DFT results

r2SCAN+rVV10 run on triclinic C12H22N2O2S2 (space group P-1) finished: calculated smallest valence-to-conduction band separation at the same k-point = 4.40 eV
r2SCAN run on triclinic Na3Ag2HP4O14 (space group P-1) finished: calculated smallest valence-to-conduction band separation at the same k-point = 1.00 eV
HSE06 run on LaPtCrO6 (space group P-31c) finished: calculated smallest valence-to-conduction band separation at the same k-point = 1.07 eV
HSE06 run on KRhCdH6 (space group P312) finished: calculated smallest valence-to-conduction band separation at the same k-point = 4.33 eV, calculated band gap with SOC = 3.20 eV